Simulation summary

Compound & Space group & Functional & Mean atomic volume [Å^3/atom] \\
\hline
Li$_{7}$Cr$_{3}$O$_{10}$ & Fddd & DFT-r2SCAN & 8.3 \\
PdHfSe2 & P-3m1 & HSEsol & 19.1 \\